Simulation summary

## PtCoMnHf (Pmmm), -0.5% isotropic strain within the (001) plane
MACE-MPA-0 (machine-learned potential) results
cell volume per atom: 14.7 Å³ per atom

## Rh2YP2 (P4/nmm), +2% strain along the [001] axis, no transverse cell relaxation
EV93 results
electronic density of states near the Fermi level (within about 0.2 eV): 0.502 states/eV per atom

## LiS (P6_3/mmc), +3% isotropic strain within the (0001) plane
LDA results
calculated E_gap: 1.16 eV

## NiYO3 (Pnma)
r2SCAN results
calculated E_gap: 0.00 eV

## SnLi2MgSe4 (I-4)
PBEsol+SOC results
ΔH_f: -0.92 eV/atom

## Ca3Zn2As4 (C2/m)
PBEsol results
Debye temperature from elastic constants: 322.4 K

## CuW2Ta (Fm-3m)
EAM (force field) results
lowest ω_opt(Γ) (< 0 if imaginary): 155.9 cm^-1

## InGaAl3P5 (R3m), +3.6% biaxial strain in the (0001) plane, other dimensions held
SCAN results
m_h* (harmonic average over directions): 0.318 m0
strain energy: 34.12 meV per atom
average in-plane normal stress (+ tensile, − compressive): 6.465 GPa

## Cu3Pt2Co (Pmmm)
EAM (force field) results
Voigt–Reuss–Hill shear modulus: 47.64 GPa
isotropic Young's modulus in the Voigt–Reuss–Hill (VRH) scheme: 130.3 GPa
Poisson's ratio from the Hill-averaged bulk and shear moduli: 0.368
longitudinal acoustic velocity (polycrystalline average): 3.976 km s⁻¹
aggregate shear-wave velocity V_S: 1.819 km s⁻¹
Debye temperature from elastic constants: 264.4 K

## FeCl2, 2D form, cell parameters taken from CuCl2
r2SCAN results
magnetic moment: 1.33 Bohr magnetons per atom

## Gd4SnPTe2 (Cmmm), P2/m order with 62% unlike pairs
r2SCAN results
electronic density of states near the Fermi level (within about 0.4 eV): 0.424 states/eV per atom
DOS spin polarization near E_F: -8.84 %
highest spin magnetic moment among all atomic sites: 7.086 Bohr magnetons
relative energy vs. the P2/m ordering with 46% heteroatomic pairs: 54.29 meV per atom

## MoLi2S4 (Fd-3m)
PBEsol+DMFT results
calculated E_gap: 0.94 eV

## Al2GeSe (I-42d), at p = 4 GPa
BEEF-vdW results
calculated E_gap: 1.35 eV

## WPS5 (C2/c)
r2SCAN results
mean distance between the S site and its first-shell neighbors: 2.151 Å

## MnSn6 (Cmcm)
SCAN+rVV10 results
electronic density of states near the Fermi level (within about 0.4 eV): 0.536 states/eV per atom
DOS spin polarization near E_F: -9.67 %
highest spin magnetic moment among all atomic sites: 3.910 Bohr magnetons

## C13H9NSe (P2_12_12_1)
rVV10 results
remark: without LO-TO splitting
highest Γ-point phonon frequency: 3127 cm^-1

## Zr6CSn (R-3)
r²SCAN+SOC results
electronic density of states near the Fermi level (within about 0.2 eV): 0.840 states/eV per atom

## Ni6Pt2Fe6CoCr (Cm)
PET-OMat-S (machine-learned potential) results
cell volume per atom: 12.0 Å³ per atom

## Al4TlRh5 (P4/mmm), under +2.4% shear between [100] and [001]
HSE06 results
calculated E_gap: 0.00 eV

## GaCoVRu (F-43m)
LDA results
electronic density of states near the Fermi level (within about 0.2 eV): 1.051 states/eV per atom
avg. Fermi velocity v_F: 1.747 10⁵ m/s
DOS spin polarization near E_F: 56.22 %
highest spin magnetic moment among all atomic sites: 0.537 Bohr magnetons

## Ni9Pt2Co (P-3m1), +1% isotropic strain within the (0001) plane
r2SCAN results
magnetic moment: 0.82 Bohr magnetons per atom

## AuIr3Y4 (P4/mmm)
HSE06 results
remark: doubtful: it includes the strain energy of another functional's geometry
ΔH_f: -0.96 eV/atom

## VTi5Al2 (R-3m)
BEEF-vdW results
magnetic moment: 0.40 Bohr magnetons per atom

## Nb2CuO6 (C2/m)
PBEsol results
remark: not the ground state; doubtful: the gap is so narrow that the bands may be inverted
average electron effective mass: 2.19 m0